{"formula": "BiS₄Ta", "sg": "P2/m, no. 10", "xc": "r2SCAN+D3(BJ)", "density [g/cm³]": 6.129, "mean distance to the nearest neighbour [Å]": 2.503, "lattice constant a [Å]": 5.737, "lattice constant b [Å]": 3.646, "lattice constant c [Å]": 6.717, "β of the conventional cell [°]": 92.30}
{"formula": "Al₄FeIr₂", "sg": "I4/mmm, no. 139", "xc": "DFT-r2SCAN", "density [g/cm³]": 9.095, "mean distance to the nearest neighbour [Å]": 2.533, "lattice constant a [Å]": 5.842, "lattice constant c [Å]": 5.865, "mean distance from the Ir site to its 8 nearest neighbours [Å]": 2.533}
{"formula": "GdCoPbSi2", "sg": "C2", "xc": "DFT-PBEsol", "density [g/cm³]": 8.552, "mean distance to the nearest neighbour [Å]": 2.425}
{"formula": "Ca₂GeSiSr₂", "sg": "P-4m2, no. 115", "xc": "DFT-r2SCAN", "density [g/cm³]": 2.899, "mean distance to the nearest neighbour [Å]": 3.210, "lattice constant a [Å]": 5.245, "lattice constant c [Å]": 7.415, "mean distance from the Ca site to its 4 nearest neighbours [Å]": 3.211}
{"formula": "CdIn₂O₆Si", "sg": "R3, no. 146", "case": "R3 order with 38% unlike pairs", "xc": "DFT-HSE06", "density [g/cm³]": 6.953, "mean distance to the nearest neighbour [Å]": 1.905, "lattice constant a [Å]": 5.399, "lattice constant c [Å]": 26.46}
{"formula": "MoPt2Se3Te3", "sg": "Cm", "xc": "rev-vdW-DF2", "density [g/cm³]": 8.658, "mean distance to the nearest neighbour [Å]": 2.598, "lattice constant a [Å]": 20.30, "lattice constant b [Å]": 3.780, "lattice constant c [Å]": 5.529, "β of the conventional cell [°]": 90.77}
{"formula": "Cd₂Fe₂Ge₂N", "sg": "C2/m, no. 12", "xc": "DFT-PBEsol", "density [g/cm³]": 7.746, "mean distance to the nearest neighbour [Å]": 2.159, "lattice constant a [Å]": 9.847, "lattice constant b [Å]": 4.102, "lattice constant c [Å]": 6.719, "β of the conventional cell [°]": 128.5}
{"formula": "CSn₄", "sg": "I4₁/amd, no. 141", "xc": "DFT-r2SCAN", "density [g/cm³]": 6.049, "mean distance to the nearest neighbour [Å]": 2.503, "lattice constant a [Å]": 4.153, "lattice constant c [Å]": 31.00, "mean distance from the Sn site to its first shell of neighbours [Å]": 2.628}
{"formula": "Ge₂S₂SnTe", "sg": "P-3m1, no. 164", "xc": "DFT-r2SCAN", "density [g/cm³]": 5.372, "mean distance to the nearest neighbour [Å]": 2.816, "lattice constant a [Å]": 4.057, "lattice constant c [Å]": 9.881, "mean distance from the Ge site to its 6 nearest neighbours [Å]": 2.857}
{"formula": "P₂PbZn", "sg": "Aem2, no. 39", "xc": "DFT-r2SCAN", "density [g/cm³]": 5.809, "mean distance to the nearest neighbour [Å]": 2.429, "lattice constant a [Å]": 8.141, "lattice constant b [Å]": 8.145, "lattice constant c [Å]": 11.54, "mean distance from the Pb site to its 4 nearest neighbours [Å]": 2.621}
{"formula": "Ni₅Ru₃", "sg": "Cmmm, no. 65", "xc": "DFT-PBEsol", "density [g/cm³]": 10.73, "mean distance to the nearest neighbour [Å]": 2.525, "lattice constant a [Å]": 7.169, "lattice constant b [Å]": 7.191, "lattice constant c [Å]": 3.581, "mean distance from the Ru site to its 12 nearest neighbours [Å]": 2.539}
{"formula": "F₄Ge", "sg": "Fdd2, no. 43", "xc": "rev-vdW-DF2", "density [g/cm³]": 3.018, "mean distance to the nearest neighbour [Å]": 1.713, "mean distance from the Ge site to its 4 nearest neighbours [Å]": 1.714, "expt.": "F4Ge (phase not stated): density 3.148 g/cm³ (78 K)"}